1. Sn3S4Se2 [R3], freestanding sheet, 2 layers thick: r2SCAN+D3(BJ) (remark: doubtful) ionisation energy 6.5 eV
2. NaPSe3(010) surface [C2/m], 7.7-Å-thick slab: TASK ionisation energy 4.7 eV
3. pyrite-type PdSe2, point defect Cd_Pd, 1-in-8 replacement: rVV10+SOC electronic density of states near the Fermi level (within about 0.4 eV) 0.575 states/eV per atom
4. ScNbC2 [P63/mmc]: DFT-HSE06 electronic density of states near the Fermi level (within about 0.2 eV) 0.139 states/eV per atom
5. Ga4In8Sb9P3 [Fmm2]: PET-OMAD-S (machine-learned potential) compression modulus 49 GPa
6. CuAg2 [P3m1], point defect Pt_Ag (site 6 of 6), 1-in-24 replacement: DFT-r2SCAN substitutional energy -0.5 eV
7. Mg4AuCu [I422], neutral Au vacancy, 48-atom cell: optB88-vdW electronic density of states near the Fermi level (within about 0.4 eV) 0.373 states/eV per atom
8. CoSi [Pnma]: DFT-r2SCAN lattice constant a 5.334 angstrom, b-axis lattice constant 2.887 angstrom, lattice constant c 5.928 angstrom, crystallographic density D_x 6.332 g/cc, avg. NN distance r_NN 2.270 angstrom, closest atom–atom distance 2.270 angstrom [expt.: CoSi (FeSi type, P213): density 6.571 g/cm³ (X-ray)]
9. Zn6CuRuSr2 [C2/m]: AM05 (remark: doubtful: it includes the strain energy of another functional's geometry) ΔE_f 0.0 eV atom⁻¹
10. BiCoZr3(010) surface [P21/m], 7.9-Å-thick slab: r2SCAN+rVV10 surface energy γ 1.8 J m⁻²
11. α-Pt2Si: DFT-PBEsol elastic stiffness constant C33 287.0 GPa, elastic stiffness constant C44 68.40 GPa, Voigt-Reuss-Hill Poisson ratio ν_VRH 0.347, longitudinal wave speed c_L in a polycrystal 4.716 km s⁻¹, isotropic aggregate V_S 2.285 km s⁻¹, Θ_D (elastic) 308.1 K
12. HfSnS4 [Pmc21], sheet, 1 layer: r2SCAN+D3(BJ) calculated smallest direct gap 1.394 eV
13. AlGaCa6(100) surface [I4/mmm], 7.9-Å-thick slab: DFT-HSE06 calculated bandgap 0.0 eV
14. AuPd [C2/m]: HSE03 (remark: doubtful: the average over energy may be far from the value at the Fermi level itself, and can even change the other way) electronic density of states near the Fermi level (within about 0.4 eV) 0.562 states/eV per atom
15. SnCdAg2Te4 [I-42m], point defect Se_Te, 1-in-16 replacement: evGW0@r2SCAN calculated largest energy gap near the Fermi level 0.365 eV, calculated highest occupied to lowest unoccupied eigenvalue gap 0.365 eV
16. Al2CaO4 [P21/m], point defect Pb_Al (site 1 of 2), 1-in-8 replacement: DFT-HSE06 lattice constant a 5.739 angstrom, b-axis lattice constant 3.823 angstrom, lattice constant c 7.194 angstrom, mean dopant–neighbour distance over the 6 closest atoms 2.238 angstrom, change in cell volume per atom 7.130 %